Simulation summary

* 3C-SiC, Al-vacancy pair (Al_Si–V_C), 3C polytype, charge 0, spin 1/2, about Cs symmetry, nucleus: Si with 3 C at 1.87 to 1.90 Å, with the most spin: PBEsol on HSE06 geometries (remark: another electronic state than HSE06's) net spin on the atom (in its Voronoi cell) 0.040 electrons
* ferroelectric orthorhombic HfO2, Sc-Ta pair (Sc_Hf–Ta_Hf), charge -1, spin 1/2, about C1 symmetry, nucleus: Hf with 7 O at 2.03 to 2.26 Å, 3.41 Å from the atom with the most spin: r2SCAN on HSE06 geometries (remark: the electron may be partly the host's own) net spin on the atom (in its Voronoi cell) 0.009 electrons